We ran PET-OMat-S (machine-learned potential) on RuPt4Pd (P4/mmm) and found that its compression modulus is 233 GPa.
When NO2Zr8 (P-3m1) is calculated with PBEsol, the compression modulus is 132 GPa.